Computed values

When interstitial H near the interface of orthorhombic HfO2(100) on amorphous SiO2 (4.0 Å into the orthorhombic HfO2 from interface 2, bonded to 1 O at charge +1, bonded to 3 Hf at charge -2) is calculated with r2SCAN (remark: one site in one model; the same calculation in HSE06 missed its lab check), the ε(+1/-1) − E_VBM (orthorhombic HfO2) is 2.96 eV.